1. Sm3Sb5O12 (space group I-43m): r2SCAN meta-GGA electron effective mass 3.70 m_e
2. ferric tellurite (Fe2(TeO3)3) (space group Pnma): r2SCAN+U mean Bader charge (Fe) 1.96 e, mean Bader charge (Te) 2.42 e, mean Bader charge (O) -1.24 e
3. SrPd2Sn2 (space group C2/m): r2SCAN meta-GGA shear modulus 19.0 GPa, Young's modulus 52.3 GPa, Poisson ratio 0.38, density 7.47 g/cm³, hydrostatic bulk modulus 69.8 GPa, universal anisotropy index 1.3
4. AgAu5Si (space group P4/mmm): r2SCAN meta-GGA colour CIELAB (L*) 89, colour CIELAB (a*) -1, colour CIELAB (b*) 16, colour CIELAB (C*) 16